Calculated properties

SnSeTe (110) surface in #62, 7.8 Å slab | PBEsol+D3 | work function: 4.59 eV
Sc2SiSe in Cmcm, (001) surface, 7.4 Å film | HSE06 | work function: 3.41 eV
BaPdGa, (110) slab, ≈10-Å-thick layer, indices in the ordered crystal's lattice basis | r2SCAN | work function: 2.18 eV
Zr2TiN (100) surface in #71, 8.2 Å slab | r2SCAN+SOC | work function: 2.80 eV
SnTe2 in P-3m1, (10-11) surface, 9.3 Å film | PBEsol | work function: 4.79 eV
Ag4Sn (110) surface in #87, 9.2 Å slab | HSE06 | work function: 3.71 eV
La3RhAl3Sn2 in P-62m, (10-10) surface, 12.9 Å film | r2SCAN+SOC | work function: 2.98 eV
ZrCd in P4/nmm, (100) surface, 9.2 Å film | r2SCAN | work function: 3.46 eV
Ba4PdAu (001) surface in #15, 12.7 Å slab | r2SCAN+rVV10 | work function: 2.44 eV
AgCuAl (010) surface in #11, 8.8 Å slab | r2SCAN | work function: 4.64 eV
Nb4VSn2 (0001) surface in #166, 13.1 Å slab | LDA | work function: 3.83 eV
YZr3C2S2 (11-20) surface in #156, 5.2 Å slab | PBEsol | work function: 3.22 eV
Fe2Co3 (10-11) surface in #166, 4.2 Å slab | PBEsol (remark: not the ground state) | work function: 4.60 eV
Fe4NiAl5 (110) surface in #123, 4.0 Å slab | HSE06 (remark: doubtful) | work function: 4.44 eV
Zr2Nb2C3 in R-3m, (11-20) surface, 8.0 Å film | LDA | work function: 3.15 eV
Sr2Pd4As3 (100) surface in #119, 8.5 Å slab | r2SCAN+D3(BJ)-ATM | work function: 3.89 eV